First-principles data

formula & space group & system & theory & surface energy [J/m2] \\
\hline
YSc4N5 & C2/m & (100) surface, 18.6 Å film & PBEsol & 3.07 \\